First-principles data

Formula	System	Functional	Remark	Result
wurtzite GaN alloyed with Li and Si at 2.08% and 4.17% of the cation sites, respectively	cell and ions relaxed to zero stress, one Ga₄₅Si₂LiN₄₈ SQS cell, single ferroelectric domain	hybrid DFT (HSE06)	not checked against measurements	piezoelectric coefficient e33 0.78 C m⁻²; piezoelectric coefficient e31 -0.42 C m⁻²; piezoelectric coefficient e15 -0.29 C m⁻²; piezoelectric modulus e31,f of a laterally clamped film -0.60 C m⁻²
CH₃CCCCH₃ on Al-terminated RuAl(100)	-	optB88-vdW//rev-vdW-DF2	the same calculation in rev-vdW-DF2 missed its lab check	reaction energy of formation from gaseous CH₄ and gaseous H₂ 5.21 eV
(100) silicon with a 2×1 dimer reconstruction and every dimer atom singly H-terminated	etch step (*Si)2SiH2 → the surface without it + SiH2(g) (SiH2 leaving; once the site has reacted with 1 H2), simulation cell of 1.18 nm²	rev-vdW-DF2//r2SCAN+rVV10	r2SCAN+rVV10 missed its lab check on barriers; no saddle was found	activation energy 4.41 eV
surface reaction MoO(NH)Cl(ads) → MoO(NH)(ads) + Cl(ads) on the Mo/N-terminated (001) plane of β-Mo₂N	-	RPBE//rev-vdW-DF2	the program warned about an electronic state	activation energy from the adsorbed reactant 0.39 eV